AlGa4InN6 (No. 156), neutral In on the Ga site (In_Ga) (site 3 of 4), 36 atoms per supercell | HSE06@PBE | calculated widest gap near the Fermi level 1.994 eV | calculated gap between filled and empty levels 1.994 eV